Calculated properties

Within BEEF-vdW, BeScAlSe4 (I-4) is found to have an energy of formation of -1.02 eV/atom.
Within HSE03, Zn2CdSeTe2 (P3m1) is found to have a theoretical smallest direct gap of 0.889 eV.
Ga2RbCsO4 (I-4) was studied in LDA, where its energy of formation equals -2.02 eV/atom.
hexagonal magnesium boron nitride was studied in mBEEF, where its theoretical smallest direct gap equals 2.116 eV.
Within PBEsol, SrY2Te4 (P2/m) is found to have a hole mass (harmonic mean over directions) of 0.300 m_e, a shear modulus (Hill average) of 20.57 GPa, a Young's modulus (Hill average) of 51.04 GPa, a Poisson's ratio (Hill average) of 0.241, a longitudinal speed of sound in a polycrystal of 3.403 km/s and a transverse speed of sound in a polycrystal of 1.989 km/s.
LaScSi2 (Amm2) was studied in LDA, where its energy of formation equals -0.71 eV/atom.
Ta6C5 (C2/m) (-1% biaxial strain in the (001) plane) was studied in r²SCAN, where its lowest optical phonon at the zone centre (negative if imaginary) equals 117.6 cm⁻¹.
Within HSE06, tetragonal rutile tin dioxide (+4.5% shear strain between [001] and [110]) is found to have a theoretical smallest direct gap of 2.775 eV. Experimentally, unstrained SnO2 (P42/mnm) has a band gap of 3.62 eV (300 K).